Simulation summary

According to r2SCAN, NiSi2 (space group Fm-3m) (+1.5% biaxial strain in the (111) plane) has a density of states at the Fermi level of 0.270 states/eV per atom, a mean Fermi velocity of 6.552 10⁵ m/s, an energy relative to the unstrained cell of 5.925 meV/atom and a mean in-plane stress, positive in tension of 4.554 GPa.
According to PBEsol, Ba2HgFeS4 (space group P4/mmm, No. 123) has a density of states at the Fermi level of 0.310 states/eV per atom, a spin polarisation near the Fermi level of -75.28 %, a shear modulus (Hill average) of 12.02 GPa, a Young's modulus (Hill average) of 32.58 GPa, an elastic constant C11 of 86.46 GPa and an elastic constant C12 of 28.57 GPa.
At the PBE level, Li2In3Sn2Pb (space group Pmmm) (-0.75% biaxial strain in the (001) plane) shows a density of states at the Fermi level of 0.435 states/eV per atom and a mean in-plane stress, positive in tension of -0.387 GPa.
At the PBEsol level, ordered Hf0.6Zr0.4N (space group C2/m, No. 12) (-2.4% uniaxial strain along [001]) shows a density of states at the Fermi level of 0.293 states/eV per atom.
According to PBEsol, ordered Hg3P0.5As1.5 (space group R-3m, No. 166) has a density of states at the Fermi level of 0.474 states/eV per atom.
According to PBE, Ba2NbZrO6 (space group P4/mmm, No. 123) has a density of states at the Fermi level of 0.220 states/eV per atom.
At the PBE level, Sn5Ga3 (space group R-3m, No. 166) shows a density of states at the Fermi level of 0.432 states/eV per atom.
At the PBE level, MgCuSe2 (space group P3m1, No. 156) (+3% shear strain between [11-20] and [0001]) shows a density of states at the Fermi level of 0.608 states/eV per atom, a mean Fermi velocity of 3.207 10⁵ m/s, an energy relative to the unstrained cell of 0.492 meV/atom and a shear stress of 0.221 GPa.
At the PBE level, ThCr2Si2-type BaPd2As2 (space group I4/mmm, No. 139) shows a density of states at the Fermi level of 0.431 states/eV per atom.
According to r2SCAN, Au2ZnSnTe4 (space group I-42m) (+2.25% shear strain between [110] and [001]) has a density of states at the Fermi level of 0.137 states/eV per atom.
According to PBEsol, Nd2Au2GaBi (space group P-6m2) (remark: doubtful) has a density of states at the Fermi level of 3.000 states/eV per atom.
At the vdW-DF2 level, TiAg (space group P4/nmm, No. 129) shows a density of states at the Fermi level of 0.585 states/eV per atom and a mean Fermi velocity of 4.023 10⁵ m/s.
According to r2SCAN+rVV10, Ti4Al2CN (space group P-3m1) (at 10 GPa) has a density of states at the Fermi level of 0.443 states/eV per atom.
At the LDA (VWN) level, LiAg3 (space group P63/mmc) (+3% biaxial strain in the (0001) plane, other dimensions held) shows a density of states at the Fermi level of 0.315 states/eV per atom.
According to LAK, AsGa2AlP4 (space group P-4m2, No. 115) has a density of states at the Fermi level of 0.070 states/eV per atom.
According to LDA, TaSnS4 (space group P2/m, No. 10) (on the lattice of TaSnSe4) has a density of states at the Fermi level of 0.493 states/eV per atom.
According to vdW-DF-C09, ScNbC2 (space group R-3m) (+1% biaxial strain in the (0001) plane, other dimensions held) has a density of states at the Fermi level of 0.162 states/eV per atom and a mean Fermi velocity of 5.306 10⁵ m/s.
According to PBEsol, InBP2 (space group R3m, No. 160) (at 6 GPa) has a density of states at the Fermi level of 0.231 states/eV per atom and a mean Fermi velocity of 5.126 10⁵ m/s.
According to AM05, InGaNAs (space group P3m1, No. 156) (+3.6% uniaxial strain along [1-100]) has a density of states at the Fermi level of 0.283 states/eV per atom, an energy relative to the unstrained cell of 1.706 meV/atom and a uniaxial stress, positive in tension of 0.619 GPa.
According to PBE, CuZnO2 (space group P3m1, No. 156) has a density of states at the Fermi level of 0.631 states/eV per atom and a mean Fermi velocity of 2.275 10⁵ m/s.
At the PBEsol level, MnCo (space group P4/mmm, No. 123) (-3% biaxial strain in the (110) plane) shows a density of states at the Fermi level of 1.080 states/eV per atom, a mean Fermi velocity of 3.649 10⁵ m/s, a spin polarisation near the Fermi level of 35.36 %, a largest spin moment on one atom of 0.825 μB, an energy relative to the unstrained cell of 28.61 meV/atom and a mean in-plane stress, positive in tension of -15.84 GPa.
According to RPBE, MoSiC2 (space group P-4m2) has a density of states at the Fermi level of 0.685 states/eV per atom and a mean Fermi velocity of 3.943 10⁵ m/s.
At the PBEsol level, Mg3ScAg4 (space group Im-3m, No. 229) shows a density of states at the Fermi level of 0.627 states/eV per atom.
At the r2SCAN level, VN (space group P-6m2, No. 187) (on the lattice of TaN) shows a density of states at the Fermi level of 0.127 states/eV per atom.
According to PBEsol, Cu2CdSnO4 (space group P-3m1, No. 164) has a density of states at the Fermi level of 0.362 states/eV per atom, a spin polarisation near the Fermi level of -52.05 % and a largest spin moment on one atom of 0.171 μB.
According to vdW-DF-cx, ZnSiPAs (space group R3m, No. 160) (-1% biaxial strain in the (0001) plane) has a density of states at the Fermi level of 0.286 states/eV per atom, a mean Fermi velocity of 4.419 10⁵ m/s, an energy relative to the unstrained cell of 1.773 meV/atom and a mean in-plane stress, positive in tension of -1.340 GPa.
At the PBE level, GeSiC (space group P3m1, No. 156) shows a density of states at the Fermi level of 0.210 states/eV per atom.
According to TPSS, Al (space group Cmcm) has a density of states at the Fermi level of 0.401 states/eV per atom and a mean Fermi velocity of 12.29 10⁵ m/s.
At the LDA level, YHfC2 (space group R-3m, No. 166) (on the lattice of YNbC2) shows a density of states at the Fermi level of 0.422 states/eV per atom and a mean Fermi velocity of 6.505 10⁵ m/s.
According to PBE, Ge3Sn3Si2 (space group Cm) has a density of states at the Fermi level of 0.044 states/eV per atom.
At the PBEsol level, AgNa2N (space group P4/mmm, No. 123) shows a density of states at the Fermi level of 0.268 states/eV per atom and a mean Fermi velocity of 2.341 10⁵ m/s.
According to rSCAN, LaCoO3 (space group Imma) (spins ferromagnetic) has a density of states at the Fermi level of 0.614 states/eV per atom, a spin polarisation near the Fermi level of -63.04 % and a largest spin moment on one atom of 1.620 μB.